Q: What does LAK give for hexagonal diamond Si?
A: The net moment is 0.00 μB per atom.

Task: estimate the r2SCAN meta-GGA result for MgMo3S4 (P-1).
Answer: net moment 0.00 μB per atom

Q: What does r2SCAN meta-GGA give for CaRu2GeN (Cmcm)?
A: The net moment is 0.00 μB per atom.

Task: estimate the r2SCAN meta-GGA result for Tb3Te4 (Pbam) (remark: 4f moments left out).
Answer: net moment 0.00 μB per atom

Task: estimate the r2SCAN+U result for Sr2Mn2O5 (Pbam).
Answer: net moment 0.00 μB per atom

Q: What does HSE06+D3 give for IrSbTe (P2_13)?
A: The net moment is 0.00 μB per atom.

Task: estimate the r2SCAN+U result for trirutile-type Li2MoF6 (remark: the magnetic order is undecided).
Answer: net moment 0.22 μB per atom

Q: What does r2SCAN meta-GGA give for CsSrPO4 (P2_1/m)?
A: The net moment is 0.00 μB per atom.

Q: What does r2SCAN meta-GGA give for MgGaF5 (C2/c)?
A: The net moment is 0.00 μB per atom.

Task: estimate the r2SCAN+rVV10 result for Rb2LiVS4 (Fddd).
Answer: net moment 0.00 μB per atom

Q: What does r2SCAN meta-GGA give for Rb8Co3O8 (C2/m) (remark: the magnetic order is undecided)?
A: The net moment is 0.00 μB per atom.

Q: What does r2SCAN meta-GGA give for LaPu2O6 (Immm)?
A: The net moment is 0.00 μB per atom.

Q: What does r2SCAN+U give for NaCr3O8 (C2/m)?
A: The net moment is 0.00 μB per atom.

Task: estimate the r2SCAN+rVV10 result for MgGa2SiAs4 (I-42m).
Answer: net moment 0.00 μB per atom

As measured, ZnO (P63mc) has a saturation moment per atom of 0.0045 μB (298 K, defect-induced magnetism, 480 nm thick film, maximum versus thickness; bulk is diamagnetic, SQUID magnetometry).
Q: What does HSE06 hybrid DFT give for B3 ZnO?
A: The net moment is 0.00 μB per atom.

Q: What does r2SCAN meta-GGA give for orthorhombic Cu2GeSe3?
A: The net moment is 0.00 μB per atom.